Computed values

compound  space group  method  bulk modulus B_0 [GPa]
monoclinic HgK2BrCl3  #8  PET-OMat-S+D3(BJ) (machine-learned potential)  13
orthorhombic Hg4CdSTe4  #44  PBEsol  45
K2PbSnAs2  P3m1  PET-OMat-S (machine-learned potential)  21
rhombohedral Ba2CaBr6  #166  rVV10  17
tetragonal Mo2TiNb2  #139  PBEsol  196
monoclinic SnCdMgSeS2  #8  PBEsol  69
monoclinic GaAgSO5  #15  MACE-MPA-0 (machine-learned potential)  69
In6PAs5  P3m1  PBEsol  57
cubic V3Zr  #225  PET-MAD-S 1.6 (machine-learned potential)  119
rhombohedral LaCsSe2  #166  PBEsol  35
monoclinic Ag2N2C2SO  #6  LDA  20
hexagonal ScYLa2O6  #187  PBEsol  110
RbYSnBr6  P312  PBEsol  11
orthorhombic PbGeSi6  #38  PBEsol  76
rhombohedral Cr2Ta3  #166  PBEsol  227
rhombohedral Mo2Ta2Nb3  #166  PET-OMAD-S (machine-learned potential)  183